DFT results

Lu2TaNbN4O2 (space group Pm) by PBEsol -> lowest ω_opt(Γ) (< 0 if imaginary) 62.84 cm^-1, average high-frequency dielectric constant 7.803, isotropically averaged refractive index n(λ → ∞) 2.793
Pt4Cu3AgPb8 (space group P-3m1) by MACE-MPA-0 (machine-learned potential) -> lowest ω_opt(Γ) (< 0 if imaginary) 32.02 cm^-1
Sn2SiGe2 (space group Cm) by PET-OMAD-S (machine-learned potential) -> lowest ω_opt(Γ) (< 0 if imaginary) 37.75 cm^-1
SrMgPd2Zn (space group I-4m2) by PET-MAD-S 1.6 (machine-learned potential) -> lowest ω_opt(Γ) (< 0 if imaginary) 94.19 cm^-1
Hf6CoTe2 (space group P-62m) by PBEsol -> lowest ω_opt(Γ) (< 0 if imaginary) 79.67 cm^-1
Sr3In3Ge2TaO14 (space group P321) by SevenNet-0+D3(BJ) (machine-learned potential) -> lowest ω_opt(Γ) (< 0 if imaginary) -67.40 cm^-1
Ta5WV4 (space group P4/mmm) by MACE-MPA-0 (machine-learned potential) -> lowest ω_opt(Γ) (< 0 if imaginary) 32.40 cm^-1
C10H18Br2N4S2Sn (space group P-1), pressure: 0.5 GPa by PET-OMat-S+D3(BJ) (machine-learned potential) -> lowest ω_opt(Γ) (< 0 if imaginary) 41.09 cm^-1
Al3PAs2 (space group P-3m1) by PBEsol -> lowest ω_opt(Γ) (< 0 if imaginary) 97.42 cm^-1
CuAl8 (space group I4/mmm) by EAM (force field) -> lowest ω_opt(Γ) (< 0 if imaginary) 126.3 cm^-1
Ti2N2BrI (space group Pmm2) by rev-vdW-DF2 -> lowest ω_opt(Γ) (< 0 if imaginary) 58.34 cm^-1
B4NP2As (space group Pmm2) by PBEsol -> lowest ω_opt(Γ) (< 0 if imaginary) 142.1 cm^-1